N-type carriers in K$_2$Se$_3$ (potassium triselenide) in Cmc2$_1$ was studied in HSE06 + SOC, where its S at carrier concentration 1e+18 cm⁻³ and T = 900 K equals -613 μV K⁻¹, its S at carrier concentration 1e+19 cm⁻³ and T = 900 K equals -416 μV K⁻¹, its S at carrier concentration 1e+20 cm⁻³ and T = 900 K equals -222 μV K⁻¹ and its S at carrier concentration 1e+21 cm⁻³ and T = 900 K equals -56 μV K⁻¹.
Holes in the valence band of Nb$_2$SbO$_7$F in Cmmm was studied in HSE06 + SOC, where its S at carrier concentration 1e+18 cm⁻³ and T = 900 K equals 796 μV K⁻¹, its S at carrier concentration 1e+19 cm⁻³ and T = 900 K equals 598 μV K⁻¹, its S at carrier concentration 1e+20 cm⁻³ and T = 900 K equals 400 μV K⁻¹ and its S at carrier concentration 1e+21 cm⁻³ and T = 900 K equals 204 μV K⁻¹.